DFT results

Task: estimate the PBEsol+D3(BJ) result for AgCuAlGaSe4 (space group Pm).
Answer: mixing enthalpy with respect to Amm2 AgCuAl2Se4 and Amm2 AgCuGa2Se4 1.058 meV atom⁻¹